Task: estimate the r²SCAN result for TiTaNb2Mo in P21/m.
Answer: perceptual lightness L* 79, CIE a* 2, b* coordinate in CIELAB colour space 2 and metric chroma C*_ab 3

Q: What does r²SCAN give for orthorhombic YZrZn10 in Pmmm, orthorhombic?
A: The perceptual lightness L* is 77, the CIE a* is -1, the b* coordinate in CIELAB colour space is -1 and the metric chroma C*_ab is 1.

Q: What does r²SCAN give for MgAg2Au9 in P4/mmm?
A: The perceptual lightness L* is 88, the CIE a* is 9, the b* coordinate in CIELAB colour space is 25 and the metric chroma C*_ab is 27.

Q: What does r²SCAN give for tetragonal Zr3Mn2Au in P4/mmm, tetragonal?
A: The perceptual lightness L* is 79, the CIE a* is 1, the b* coordinate in CIELAB colour space is 9 and the metric chroma C*_ab is 9.

Q: What does r²SCAN give for orthorhombic Pd8Sn2Sb in Immm, orthorhombic?
A: The perceptual lightness L* is 82, the CIE a* is -1, the b* coordinate in CIELAB colour space is 8 and the metric chroma C*_ab is 8.

Q: What does r²SCAN+rVV10 give for rhombohedral Ag2Te3 in R-3m, rhombohedral?
A: The perceptual lightness L* is 91, the CIE a* is -3, the b* coordinate in CIELAB colour space is 6 and the metric chroma C*_ab is 6.

Task: estimate the r²SCAN result for RhPt2Cu8 in C2/m.
Answer: perceptual lightness L* 83, CIE a* 1, b* coordinate in CIELAB colour space 5 and metric chroma C*_ab 5

Task: estimate the r²SCAN result for monoclinic Sc6GeAs5 in C2/m, monoclinic.
Answer: perceptual lightness L* 68, CIE a* -1, b* coordinate in CIELAB colour space -1 and metric chroma C*_ab 2